First-principles data

Al(CH3CH(CH2)CH3)F2 adsorbed on Al/Ni-terminated NiAl(110) | rev-vdW-DF2 (remark: this method missed its lab check) | adsorption energy (negative values indicate binding) -1.90 eV | ΔEf [Al(s), CH4(g), HF(g), H2(g) reference] -2.03 eV